Simulation summary

Within r2SCAN, Y₈CoGa₂ [C2/m] is found to have a mean Bader charge on yttrium atoms of 1.01 e, a mean Bader charge on cobalt atoms of -2.92 e and a mean Bader charge on gallium atoms of -2.47 e.

LiB [P63/mmc] was studied in r2SCAN, where its mean Bader charge on lithium atoms equals 0.86 e and its mean Bader charge on boron atoms equals -0.86 e.

V₄WMn₃ [P4/mmm] was studied in r2SCAN, where its mean Bader charge on vanadium atoms equals 0.63 e, its mean Bader charge on tungsten atoms equals -0.87 e and its mean Bader charge on manganese atoms equals -0.55 e.

Within r2SCAN, La₂AgZn [Fm-3m] is found to have a mean Bader charge on lanthanum atoms of 1.24 e, a mean Bader charge on silver atoms of -1.32 e and a mean Bader charge on zinc atoms of -1.16 e.

Sr₆PbO₈ [Fm-3m] was studied in r2SCAN, where its mean Bader charge on strontium atoms equals 1.57 e, its mean Bader charge on lead atoms equals 1.95 e and its mean Bader charge on oxygen atoms equals -1.42 e.

Ni₂InGe [P2₁/m] was studied in r2SCAN, where its mean Bader charge on nickel atoms equals -0.31 e, its mean Bader charge on indium atoms equals 0.48 e and its mean Bader charge on germanium atoms equals 0.14 e.

TiWCr₂ [Fm-3m] was studied in r2SCAN, where its mean Bader charge on titanium atoms equals 1.22 e, its mean Bader charge on tungsten atoms equals -0.99 e and its mean Bader charge on chromium atoms equals -0.11 e.

SrCaPd4Sn2 [P-6m2] was studied in r2SCAN, where its mean Bader charge on strontium atoms equals 1.41 e, its mean Bader charge on calcium atoms equals 1.42 e, its mean Bader charge on palladium atoms equals -0.79 e and its mean Bader charge on tin atoms equals 0.17 e.